{"formula": "Hf3Au2N2", "sg": "R-3m", "xc": "r2SCAN meta-GGA", "shear modulus [GPa]": 73, "Young's modulus of elasticity [GPa]": 194}